First-principles data

AgRbCsSbCl6 [F-43m] by TPSS => reciprocal of the direction-averaged inverse hole effective mass 0.422 m₀
Pb4SSeTe2 [Pmm2], -0.8% biaxial strain in the (010) plane by r2SCAN meta-GGA (remark: doubtful) => reciprocal of the direction-averaged inverse hole effective mass 0.119 m₀
AgLiZnS2 [I-4m2] by r2SCAN meta-GGA (remark: doubtful) => reciprocal of the direction-averaged inverse hole effective mass 0.529 m₀
TaCuS3 [Pnma], -2.25% uniaxial strain along [001] by GLLB-SC (remark: doubtful) => reciprocal of the direction-averaged inverse hole effective mass 0.804 m₀